DFT results

compound & symmetry & system & theory & e²qQ/h of ⁷³Ge [MHz] & integrated spin magnetization in the atom's Voronoi volume [electrons] \\
\hline
α-quartz GeO2 & No. 152 & defect pair of Al substituting for Ge and Al substituting for Ge, charge -1, spin 1/2, about C1 symmetry, nucleus: Ge with 4 O at 1.70 to 1.75 Å, 4.35 Å from the atom with the most spin & DD-PBE0 on HSE06 geometries & 29.0 & 0.000 \\